Simulation summary

Compound, System, Functional, Remark, Result
a-SiO2 surface with an areal OH density of 4.1 × 10¹⁴ cm⁻², "reaction O-H* + SiH3Me → O-SiH2Me* + H2 (first ligand exchange), 1.45 nm² cell", HSE06-D3(BJ)//r2SCAN+rVV10 with a ωB97M-V cluster correction, not checked against measurements; one patch of a glass that a learned potential made, "initial-state adsorption energy ΔE_ads (negative if energetically favourable) -0.57 eV; ΔE_rxn (separated reactants → separated products) -1.13 eV; ΔE (separated reactants → adsorbed products, before desorption) -1.19 eV; gaseous product desorption energy 0.05 eV"
(2×1)-reconstructed Si(100) carrying one H on every dimer atom, "etch step H2O2(g) → H2O (near the surface, with no covalent bond to it) + O (on the site's own Si and its neighbour Si), with the surface's Si-Si (the named bond) parted (the first reaction of H2O2 near the Si-Si dimer bond of (*Ge)(*Si)(*SiH)SiH; Ge in place of one of the site's Si neighbours), 1.18 nm² cell", rev-vdW-DF2//r2SCAN+rVV10, not checked against measurements, initial-state adsorption energy E_ads (negative values indicate binding) -0.21 eV; energy of the product relative to the separated reactants -5.11 eV